oxygen-vacancy–fluorine complex near the interface of an amorphous HfO2 film on amorphous Al2O3 (0.1 Å into the amorphous Al2O3 from interface 1) was studied in r2SCAN (remark: one site in one model; the defect moves or rebonds away from this site; a lower structure may be missing; includes a wider rearrangement of the stack; not checked against measurements), where its F dissociation energy to interstitial F 5.2 Å into a-HfO2, EF at the VBM of a-HfO2 equals -0.09 eV and its F dissociation energy to interstitial F 5.2 Å into a-HfO2, EF at mid-gap of a-HfO2 equals -0.09 eV.